Computed values

Crystal; Symmetry; System; Method; Result
PbCdO2; #11; on the lattice of CdSnO2; PBE+D3(BJ); hole mass (harmonic mean over directions) 0.818 m_e
AlNiMo3Nb3; #25; -; vdW-DF-C09; volume 15.5 Å³ per atom